Computed values

With LAK on r²SCAN geometries, we obtain for an O atom (neighbours Zn at 1.89 Å (which has 4 O), In at 2.08 Å (6 O), In at 2.10 Å (5 O); 2.71 Å from the defect) at an O vacancy with one H 2.1 Å away (charge 0; as H on metal; the missing O was bonded to 2 In and 1 Zn; the metals nearest to the vacant site are In at 2.1 Å, In at 2.1 Å, Zn at 2.4 Å, Zn at 3.6 Å and Zn at 3.6 Å) in low-density non-crystalline InGaZnO4 (mass density 5.53 g/cm³) (remark: a learned potential made the glass; the structure isn't a minimum in HSE06; it may ionize in a larger cell; this form is never the stable one in HSE06) a net s spin on the atom (in its PAW sphere) of 0.004 electrons and a net p spin on the atom (in its PAW sphere) of 0.037 electrons.